Calculated properties

- HCO adsorbed on (CH₃)₃CN-precovered Mo(110) with 1.7 (CH₃)₃CN per nm², surface cell area 1.75 nm²: rev-vdW-DF2 shortest adsorbate-to-substrate C–Mo bond distance 2.14 Å, shortest adsorbate-to-substrate O–Mo bond distance 2.07 Å, C–H bond length in the adsorbate 1.10 Å, C–O bond length in the adsorbate 1.44 Å
- amorphous TiO₂ surface bearing 4.1 OH groups per nm², reaction RuCp2 → Ru(C5H5)* + C5H5* (RuCp2 = bis(cyclopentadienyl)ruthenium), 1.46 nm² supercell, gas pressure 10 Pa: transition-state theory on r2SCAN+rVV10 (remark: this method missed its lab check on sticking probabilities; a higher saddle may lie on the way; one patch of a glass that a learned potential made; the product can fall back, so it assumes a further step that takes 1 s; the product is barely a minimum; the saddle covers only part of the step; with estimated vibrations) log10 of the net rate per site in s⁻¹ at 150 °C, ignoring competing reactions -28.9, log10 of the net rate per site in s⁻¹ at 250 °C, ignoring competing reactions -26.0, log10 of the net rate per site in s⁻¹ at 350 °C, ignoring competing reactions -24.0, log10 of the net rate per site in s⁻¹ at 450 °C, ignoring competing reactions -22.6
- bare W(110), ordered monolayer of the phosphonic acid C10H6F17O3P (R-PO(OH)2 → RPO3* + H2, R = 1H,1H,2H,2H-perfluorodecyl), 3.54 molecules per nm², 1 per cell: rev-vdW-DF2 number of gauche dihedrals in the tail chains 0 per cell, mean count of surface attachment bonds 3 per molecule, average O–W bond length (molecule–surface) 2.07 Å
- otherwise clean GaN(11-20), reaction H2O(g) + CH3* → OH* + CH4(g) (exchange with a surface group; the molecule's H atom bonds to the surface group's C atom, and the rest of the molecule stays on the surface) at a surface Ga atom, with H bonded to a neighboring N, cell area 1.14 nm²: r2SCAN+rVV10 (remark: not checked against measurements; the saddle covers only part of the step) activation energy from the adsorbed state 1.33 eV, ΔETS (vs. separated reactants) -0.33 eV, overall activation energy (maximum energy increase from any state to any later state, including desorption) 1.46 eV
- polar orthorhombic (Pca21) Hf0.5Zr0.5O2 with Ga on 6.25% of the cation sites and compensating vacancies on 1.56% of the O sites, (001) film at +1% biaxial strain, one quasi-random Hf15Zr15Ga2O63 cell, single domain, axis 1 the long one and 3 along the polarization as counted from fluorite: LDA (remark: not checked against measurements) elastic stiffness coefficient c11 (Voigt notation) 326 GPa, elastic stiffness coefficient c22 (Voigt notation) 383 GPa, elastic stiffness coefficient c33 (Voigt notation) 379 GPa, elastic stiffness coefficient c23 (Voigt notation) 130 GPa, elastic stiffness coefficient c13 (Voigt notation) 109 GPa, elastic stiffness coefficient c12 (Voigt notation) 123 GPa
- 4H-SiC (space group P63mc), Be on C's site, on the quasi-cubic site of C, net spin 2 μB at charge 0 and 1 μB at charge -1: HSE06 (remark: the same atoms are lower as another defect; the spin is unsure; such values missed their lab check) lattice relaxation energy in charge state 0, starting from the relaxed structure of charge state -1 0.43 eV, dimensionless Huang–Rhys coupling constant S for the defect relaxing in charge state 0 from its charge -1 geometry 7.1, effective mode energy in charge state 0, one-dimensional 0/-1 configuration coordinate 53 meV, lattice relaxation energy in charge state -1, starting from the relaxed structure of charge state 0 0.44 eV, dimensionless Huang–Rhys coupling constant S for the defect relaxing in charge state -1 from its charge 0 geometry 7.1, effective mode energy in charge state -1, one-dimensional 0/-1 configuration coordinate 55 meV
- gaseous ZrCl3(NSi2H6), name: trichloro(disilylamido)zirconium: binary-encounter-Bethe (BEB) theory on Hartree-Fock orbitals with an ωB97M-V threshold (remark: not checked against measurements; Hartree-Fock's electronic state may differ from DFT's) Maxwellian-averaged ionization rate coefficient at an electron temperature of 2 eV 3e-16 m³/s, Maxwellian-averaged ionization rate coefficient at an electron temperature of 3 eV 3.2e-15 m³/s, Maxwellian-averaged ionization rate coefficient at an electron temperature of 5 eV 2.5e-14 m³/s, Maxwellian-averaged ionization rate coefficient at an electron temperature of 10 eV 1.4e-13 m³/s
- Mo(110)/amorphous Al₂O₃/Mo(110) stack, O atom (bonded to 2 Al at 1.67 to 1.70 Å with an angle of 149°; 5.4 Å into the amorphous Al2O3 from the electrode's outer plane) in a stack: r2SCAN (remark: one small model of the interface; the stack has a lower, rebuilt form) Bader charge on O in the ground state -1.70 e, change in the atom's electron count on creating its core hole, for bands within about 1 eV of the Fermi level 0.00